Simulation summary

HISS predicts that a stack of pseudomorphic Si0.75Ge0.25 on Si(001) (interface #1) (remark: not checked against measurements) has a conduction band offset (CBM of Si less that of Si0.75Ge0.25) of -0.05 eV.

RPBE//r²SCAN+rVV10 gives the reaction H(surface) + 1/2 F2(g) → F(surface) + 1/2 H2(g) on 4H-SiC(0001), with one H on each top Si atom, after replacing 1.0 H per nm² by F (0.98 nm² slab cell) (remark: r2SCAN+rVV10 missed its lab check on metals; on the hexagonally stacked one of this polytype's two terraces) a coverage-averaged reaction energy, 0 → this coverage of -3.82 eV.

HSE06-D3(BJ)//r²SCAN+rVV10 predicts that the ligand transfer O* + NbCl5 → O-NbCl4* + Cl*, which hands Cl to a top Si atom (originally bonded to 4 O) on amorphous SiO2 with 1.4 free OH per nm² (1.45 nm² cell) (remark: not checked against measurements; one patch of a glass that a learned potential made; the site is in a strained three-membered ring; the surface is metastable, as it has a lower form) has a pre-reaction adsorption energy, negative for a bound state of -1.04 eV and a ΔE_rxn (separated reactants → product) of -1.89 eV.

PBE0-D3(BJ)/SMD//B3LYP-D4 predicts that the aqueous reaction CH3COOH + Si(OH)(OSiH3)3 → Si(OSiH3)3(OC(O)(CH3)) + H2O (undissociated molecules at 1 mol/L in pure water, no explicit solvent) (remark: checked against only a few measurements) has a ΔG at 25 °C of 24.4 kJ mol⁻¹.

r²SCAN predicts that C substituting for Si at the Σ5 (210)[001] symmetric tilt grain boundary in fluorite NiSi2 (substituting for Si 1.4 Å from the boundary plane, one solute atom per 1.30 nm²) (remark: not checked against measurements; the solute relaxes over 1 Å off that site) has an E_seg vs. substitutional solute in bulk NiSi2 (E_seg < 0: segregation favored) of -1.56 eV.

detailed balance with unit sticking on rev-vdW-DF2 gives AlH2(CH3CH(CH3)O) adsorbed on Al-terminated Al3Ti(110) (remark: this method missed its lab check on binding energies) a lg(k_des/s⁻¹) at T = 200 °C of -6.3, a lg(k_des/s⁻¹) at T = 300 °C of -2.0 and a lg(k_des/s⁻¹) at T = 400 °C of 1.0.

r²SCAN predicts that a Ga atom (bonded to 4 O; 2.75 Å from the defect) at an O vacancy (charge +2; the missing O was bonded to 4 Ga; nearest metals Ga at 2.2 Å, Ga at 2.2 Å, Ga at 2.5 Å, Ga at 2.7 Å and Ga at 3.5 Å) in amorphous In-Ga oxide (In:Ga = 1:5) (remark: such values missed their lab check; a learned potential made the glass) has a nuclear quadrupole coupling constant C_Q of ⁷¹Ga of 18.2 MHz and an electric-field-gradient (EFG) asymmetry η of 0.25.

r²SCAN predicts that an O vacancy holding one H (charge -1; with two electrons trapped on metals) in a-InGaZnO (In:Ga:Zn = 3:2:1) (remark: not checked against measurements; a learned potential made the glass; without the cell's charged background, about 0.2 eV higher per unit of positive charge; with the core hole its sign may differ; most sites may ionize in a larger cell; some sites include a lasting rearrangement of the glass; most sites are probably less stable than at charge +1) has an initial-state O 1s ⟨E_B(with defect) − E_B(without defect)⟩ over the same O atoms within 4 Å of the defect (average of 6 sites) of -0.08 eV, an initial-state O 1s binding energy shift (averaged over O atoms within 4 Å of the defect, relative to the same atoms in the defect-free structure, minimum of 6 sites) of -0.18 eV and a maximum over 6 defect sites of the mean initial-state O 1s core-level binding-energy shift of O atoms within 4 Å of the defect, relative to the same atoms without the defect of 0.09 eV.

rev-vdW-DF2 on r²SCAN+rVV10 geometries gives one magnesium atom on free-standing monolayer 1H-WSe2 with one tungsten vacancy (remark: the same calculation in r2SCAN+rVV10 missed its lab check) a depth of the deepest binding site below the free-atom energy (positive if bound) of 4.09 eV and a most favourable site energy, adatom on the perfect sheet taken as zero of -3.84 eV.

r²SCAN+rVV10 predicts that polar o-HfO2 co-doped with cation-site Ta (12.5%) and anion-site N (6.25%) (zero stress, one Hf28Ta4O60N4 special quasirandom structure (SQS)) (remark: not checked against measurements) has a mean electronic dielectric constant of 5.08.

r²SCAN+rVV10 gives one H2O molecule in HfAl2O5 with an amorphous structure (at the transition state in the bottleneck of one simulation cell, centered 1.73 Å from the nearest atom of the unperturbed glass, shortest contact H···O 1.30 Å) (remark: a learned potential made the glass; for the intact gas, which may also react with the glass) a rigid-host harmonic frequency ω of guest mode 7 (in descending order of frequency) of 630 cm^-1 and a rigid-host harmonic frequency ω of guest mode 8 (in descending order of frequency) of 390 cm^-1.

optB88-vdW//rev-vdW-DF2 gives the conversion of gaseous IrH(PF3)4 + 1/2 CH3OH into solid iridium and the gaseous by-products 4 PF3 + 1/2 CH4 + 1/2 H2O (remark: this method missed its lab check, putting depositions too far uphill) a reaction energy without zero-point or thermal corrections of 1.41 eV, a free energy change of the reaction at 200 °C, 1 bar of each gas of -1.43 eV, a free energy change of the reaction at 300 °C, 1 bar of each gas of -1.97 eV and a free energy change of the reaction at 400 °C, 1 bar of each gas of -2.50 eV.

transition-state theory on r²SCAN+rVV10 (no better than guessing on published processes) gives the initial uptake of HfI4 after the inhibitor (dimethylamino)trimethylsilane (100 Pa; a layer with a one-molecule gap in each cell wherever it stays) on bare W(110) versus amorphous Si3N4 with 4.3 NH2 and 4.3 NH per nm² (precursor at 10 Pa) (remark: this method missed its lab check on sticking probabilities; first steps on ideal surfaces, not a film's selectivity; one patch of a glass that a learned potential made; the slab has a lower form; this approach missed its lab check on selectivity; uptake on Si3N4 may be too high; uptake on W(110) may be too high) an orders of magnitude by which uptake on W(110) is faster than on Si3N4 at 150 °C of 0.0, an orders of magnitude by which uptake on W(110) is faster than on Si3N4 at 250 °C of 0.0 and an orders of magnitude by which uptake on W(110) is faster than on Si3N4 at 350 °C of 0.0.

r²SCAN gives an O atom (bonded to 3 In; 3.59 Å from the defect) at interstitial H (charge -1; as a hydroxyl; nearest metals In at 2.3 Å, In at 2.4 Å, In at 2.4 Å, In at 2.8 Å and In at 2.9 Å) in a-InGaZnO (In:Ga:Zn = 3:1:2) (remark: not checked against measurements; a learned potential made the glass; it may ionize in a larger cell; metals trap two of the electrons, and in HSE06 such forms are almost never as stable as charge +1; without the cell's charged background, about 0.2 eV higher per unit of positive charge; with the core hole its sign may differ) an initial-state oxygen 1s core-electron binding energy minus its mean value in the film without defects of -0.74 eV and an initial-state oxygen 1s core-electron binding energy minus that of the same atom without the defect of -0.08 eV.

HISS gives a-InZnO_x (In:Zn = 1:2) (remark: a learned potential made the glass; larger cells give narrower gaps) a calculated bandgap with tail states included of 2.94 eV.

HSE06 on r²SCAN geometries gives an O atom (bonded to 4 Zn at 1.90 to 2.11 Å) in a-In-Zn-O (cation ratio In:Zn = 2:1) (melt-quench model no. 1, without defects) (remark: such values missed their lab check; a learned potential made the glass) an electric quadrupole coupling constant C_Q of the O-17 nucleus of 2.91 MHz.

HSE predicts that a Ge dangling bond (backed by two Ge and one O) with P in place of the Ge near the interface of Al2O3 on Ge(001) (0.8 Å into the germanium from its upper (001) interface with Al2O3 (interface 1)) (remark: one site in one model; one charge is only metastable; this method missed its lab check) has a Fermi energy relative to the Ge VBM at which charge states 0 and -1 are equally stable of 1.07 eV and a Fermi energy relative to the Ge VBM at which charge states 0 and -2 are equally stable of 0.73 eV.

transition-state theory on optB88-vdW//r²SCAN+rVV10 gives the reaction [C2H2N3]* + MoO2Cl2 → Cl* + [C2H2N3]MoO2Cl* at a full inhibitor layer of 1,2,4-triazole (bound by triazole → C2H2N3* + ½ H2; 5.6 per nm²), less one molecule per cell, on TiN (100), bare (1.78 nm² surface unit cell, gas-phase pressure of 10 Pa) (remark: not checked against measurements; in the adsorbed product the ligand only bridges to the surface; with estimated vibrations) a common logarithm of the rate coefficient for the reverse process (per second) at 400 °C of -0.5.

rev-vdW-DF2 predicts that SiH2OCH(CH3)2* dissociation into SiHOCH(CH3)2* and H* on the Si-terminated C49-TiSi2(021) surface (a < c < b) (remark: not checked against measurements; the surface itself rearranges) has a reaction energy for separately adsorbed reactants and products of -0.06 eV.

rev-vdW-DF2 predicts that BN adspecies on the Si termination of tetragonal MoSi2(112) has a minimum adsorbate–surface B–Si distance of 2.06 Å, a minimum adsorbate–surface B–Mo distance of 2.31 Å, a minimum adsorbate–surface N–Si distance of 1.72 Å, a minimum adsorbate–surface N–Mo distance of 2.32 Å and a B-N bond length of the adsorbed species of 1.40 Å.

HSE predicts that an adatom of N on free-standing monolayer 2H-WS2 (remark: the same atoms are lower as another defect; such sites, shapes and spins missed their lab check) has a M_tot (spin only, q = +1) of 0.0 μB, a N–S bond length to the nearest neighbor (q = +1) of 1.58 Å, a N Bader charge, charge state +1 of -1.40 e, a M_tot (spin only, q = 0) of 1 μB, a N–S bond length to the nearest neighbor (q = 0) of 1.54 Å and a perpendicular height of the N atom above the sheet's outermost atomic plane for q = 0 of 1.49 Å.

ωB97X-D3(BJ) gives the gas-phase adduct of RhCl(PF3)2 with SiH4 preceding the silylation step that forms Rh(SiH3)(PF3)2 and HCl (total electron spin 0) a Rh-Cl bond length (bond that breaks during the reaction) of 2.31 Å, a Mayer bond order of the reaction's scissile Rh–Cl bond of 0.80, a H-Si bond length (bond that breaks during the reaction) of 1.79 Å, a Mayer bond order of the reaction's scissile H–Si bond of 0.37, a Rh-Si bond distance (bond that forms during the reaction) of 2.36 Å and a Mayer bond order (MBO) of the Rh–Si bond created during the reaction of 0.76.

r²SCAN-D4//ωB97X-D3(BJ) gives the gas-phase dissociative ionization e⁻ + RuOF2 → RuOF⁺ + F + 2 e⁻ (remark: not checked against measurements) a thermochemical threshold at 0 K of 13.75 eV.

HSE06 on r²SCAN+rVV10 geometries gives Al in place of Hf paired with a vacancy of O at the 180° domain wall on (010) in polar orthorhombic (Pca21) HfO2 (with the tetragonal pattern reversed and the polar layers in register, which is locally Pbca, charge +1, defect at (0, 0, 0) and (0.25, -0.25, -0.25) of the non-polar parent's cell, 3-fold O site, one defect per 53 Å² of wall, wall moving with oxygen crossing the cation plane) (remark: not checked against measurements; a well on the path isn't counted; uncorrected for its images' field, which can attract the wall) an E_a for domain-wall motion past the defect (overall, easy direction) of 1.149 eV and a ΔE_barrier for the DW to pass the defect, overall, harder direction of 1.877 eV.

r²SCAN predicts that an In atom (neighbours O at 2.08, 2.14, 2.19, 2.21, 2.31 and 2.41 Å; nearest metal Zn at 2.99 Å; 4.99 Å from the defect) at an O vacancy (charge +1; the missing O was bonded to 2 In, 1 Ga and 1 Zn; nearest metals In at 1.9 Å, Zn at 2.2 Å, Ga at 2.3 Å, In at 2.8 Å and Zn at 3.7 Å) in a-InGaZnO (In:Ga:Zn = 2:1:3) (remark: not checked against measurements; a learned potential made the glass; this method's Ga and In couplings were 30 to 70% too small in two measured radicals; the isotropic part lacks core polarization; this form is never the stable one in HSE06) has an A_iso(¹¹⁵In) of 147 MHz, a smallest-magnitude eigenvalue of the In-115 hyperfine matrix of 143 MHz, a principal value of A(¹¹⁵In) with the second-largest magnitude of 144 MHz and a principal ¹¹⁵In hyperfine coupling constant of greatest magnitude of 154 MHz.

r²SCAN+rVV10 gives clean anatase TiO2(101) with adsorbed SiH2 (intact molecule, surface coverage 0.86 nm^-2) (remark: not checked against measurements; the gap nearly closes, so it's sensitive to the cell and method) an adsorption energy (negative if bound) of -4.07 eV.

r²SCAN+rVV10 predicts that EtOH adsorbed on amorphous Si3N4 with 4.3 NH2 and 4.3 NH per nm² (intact molecule, surface coverage 0.86 nm^-2) (remark: one small patch, and a learned potential made the glass; the surface is metastable, as it has a lower form) has an energy cost of deforming the surface to its adsorbed geometry of 0.07 eV, a deformation energy of the adsorbate of 0.03 eV, an interaction energy between the distorted adsorbate and distorted surface of -0.94 eV and a nonlocal vdW term of the adsorption energy of -0.25 eV.

B2GP-PLYP-D3(BJ)//ωB97X-D3(BJ) predicts that the gas-phase dissociation BCl2(OMe) → BCl(OMe) + Cl (remark: not checked against measurements) has a dissociation energy at 0 K of 5.07 eV.

ωB97M-V//ωB97X-D3(BJ) predicts that the vapor-phase conversion of SiCl4 and AlH(CH3)2 into SiHCl3 and Al(CH3)2Cl by exchange of ligands (remark: not checked against measurements) has an enthalpy change from reactants to products at 298 K of -84.3 kJ mol⁻¹, a ΔG of reaction at 100 °C and 1 bar of -89.9 kJ mol⁻¹, a ΔG of reaction at 200 °C and 1 bar of -91.3 kJ mol⁻¹, a ΔG of reaction at 300 °C and 1 bar of -92.6 kJ mol⁻¹ and a ΔG of reaction at 400 °C and 1 bar of -93.8 kJ mol⁻¹.

ωB97M-V//r²SCAN+rVV10 gives acetylacetone (enol) adsorbed on Si0.5Ge0.5(100)-(2×1), with one H on each dimer atom (intact molecule, surface coverage 0.82 nm^-2) (remark: not checked against measurements; one random arrangement of the alloy; at best metastable, as a reacted form is lower in r2SCAN+rVV10) an adsorption energy (negative if bound) of -0.57 eV.

PBE0-D3(BJ)//ωB97X-D3(BJ) gives gaseous CH2tBu (name: neopentyl radical) (remark: this method's mean absolute error is over its lab check's limit) an adiabatic electron affinity of -0.04 eV.

r²SCAN gives H bound to the Au vacancy in cubic AuAl2 (Fm-3m, No. 225) (H adjacent to 4 Al) (remark: rough, from a coarse k-mesh) a defect relaxation volume of -9.7 Å³.